{"formula": "bare Co(0001)", "case": "surface Co atom (bonded to 9 Co, and to Se of the adsorbate; 0.1 Å above the adsorbate-free surface's top heavy atom; one of 3 alike) beside reacted H2Se (split into Se (on Co) and 2 × H (on Co)), coverage 1.19 per nm²", "xc": "r2SCAN+rVV10", "remark": "other products may be lower", "shortest Co-Co bond distance [Å]": 2.42, "longest Co–Co bond length [Å]": 2.53, "bond length between surface Co and adsorbate Se [Å]": 2.32}